Calculated properties

| formula | symmetry | system | theory | remark | result |
|---|---|---|---|---|---|
| Sb at an Ta site in a-Ta39Al14N47 | - | average over sites | r²SCAN | a learned potential made the glass | Bader charge of Sb -0.18 e; Bader volume of Sb 22.6 Å³; magnetic moment of Sb 0 μB; distance from Sb to its nearest atom 2.33 Å |
| ZB GaAs | - | Pt_i defect, charge +1, spin 1/2, about C1 symmetry, nucleus: As with 4 Ga at 2.46 to 2.54 Å and 1 Pt at 2.62 Å, 4.28 Å from the atom with the most spin | r2SCAN on HSE06 geometries | the isotropic part lacks core polarization; in a test radical the isotropic part was over 25% off the all-electron value | isotropic ⁷⁵As hyperfine coupling a 5.24 MHz; axial ⁷⁵As hyperfine coupling b (A∥ = a + 2b) 17.7 MHz |
| NH2/NH-terminated amorphous Si3N4 (4.3 NH2/nm², 4.3 NH/nm²) | - | band of the symmetric N-H stretch of hydrogen-bonded NH2 bonded to Si (one mode per cell) at the reacting site after the step N-H* + Hf(NMe2)4 → N-Hf(NMe2)3* + HNMe2, simulation cell of 1.2 nm² | PBEsol | not checked against measurements; one small patch, and a learned potential made the glass; the product may have lower forms | infrared intensity (per cell, field normal to the surface) 0.9 km/mol |
| Si(111) with adsorbed H covering the rest of the surface | - | loss peak (mostly the Si-H stretch of SiH bonded to three Si) in the infrared difference spectrum (after less before, reacting groups only, field normal to the surface, 20 cm-1 line width) of the step B2H6(g) → BH3* + BH3(g) (at two neighbouring top atoms (bare Si and bare Si)), simulation cell of 1.2 nm² | r2SCAN+rVV10 | the product may have lower forms | harmonic wavenumber 2148 cm-1 |
| alpha-Bi2Te3 | - | Pt_i defect, optimal growth conditions for doping, Pt at -0.6 eV on a chemical-potential scale where the pure element is 0 | r2SCAN+rVV10 with HSE06 band edges | a lower state may be missing; not checked against measurements | formation energy with Fermi level at valence band top (charge 0) 1.37 eV; formation energy with Fermi level in mid gap 1.37 eV |
| amorphous indium gallium oxide with an atomic In:Ga ratio of 1:1 | - | Ga atom (bonded to 4 O at 1.82 to 1.90 Å), undefected host, quenched structure no. 7 | r2SCAN with semicore states | such values missed their lab check; a learned potential made the glass | quadrupole coupling C_Q of ⁷¹Ga -15.7 MHz |
| dissociation of adsorbed SiH2I2 into adsorbed SiH2I and adsorbed I on the Si-terminated (011) surface of MnP-type RhSi (b < a < c setting) precovered with 8.8 Cl per nm² | - | A = 1.58 nm² | harmonic transition-state theory on r2SCAN+rVV10//rev-vdW-DF2 | the same calculation in rev-vdW-DF2 missed its lab check on clean surfaces' barriers; a lower path may have been missed | log10 of the forward rate constant in s⁻¹ (200 °C) 2.2; log10 of the forward rate constant in s⁻¹ (300 °C) 4.1; log10 of the forward rate constant in s⁻¹ (400 °C) 5.4; log10 of the backward rate constant in s⁻¹ (300 °C, per site at unit coverages) -3.9 |
| isolated Au adatom at the A-type step (square microfacet) of Hf(0001) | - | - | transition-state theory on PBEsol | the same calculation in r2SCAN+rVV10 missed its lab check on barriers | rate per path of hopping on the terrace (25 °C) 7.5e+07 s⁻¹; rate per path of hopping on the terrace (100 °C) 5.4e+08 s⁻¹; rate per path of hopping on the terrace (250 °C) 5.2e+09 s⁻¹; rate per path of hopping on the terrace (400 °C) 1.8e+10 s⁻¹ |
| WC | P-6m2, hexagonal | structure type WC, equal biaxial tensile strain parallel to (10-10), stress-free along the normal | r²SCAN | past the first instability in r2SCAN | strain energy (at 12% biaxial strain) 650.7 meV/atom; strain energy (at 14% biaxial strain) 837.4 meV/atom; strain energy (at 16% biaxial strain) 1031.2 meV/atom; strain energy (at 17% biaxial strain) 1128.3 meV/atom; strain energy (at 18% biaxial strain) 1222.4 meV/atom |
| interstitial H near the interface of HfO2 on Ge(001) | - | 0.4 Å into the Ge from interface 2, the lower (001) face of Ge against HfO2, bonded to 1 O at charge +1, bonded to 1 O at charge -1 | HISS | one site in one model; includes a wider rearrangement of the stack; its rebonding leaves an atom further out short of a bond; the H stays a proton, with its electrons on the stack's own atoms; its depth differs with its charge; the same calculation in HSE06 missed its lab check | effective correlation energy U (charge 0) -3.74 eV |
| rock-salt MgO | - | B_Mg defect, spin-polarized, total moment 1 μB at charge state 0 and 0 μB at charge state -1 | r²SCAN | this method missed its lab check | transition level above valence band (0/-1) 5.43 eV; transition level below conduction band (0/-1) 0.26 eV |
| freestanding rutile-type TiO2 (P42/mnm) nanosheet with (110) faces and a thickness of 6 cation layers | - | p(2×1), clean surfaces, 1 substitutional Al at Ti sites with 1 F at O sites per 38 Å² cell, dopants in the surface cation layer | r2SCAN+rVV10 | not checked against measurements | shortest distance from Al to F 3.58 Å; mean change in the bond vectors far from the dopants 0.01 Å |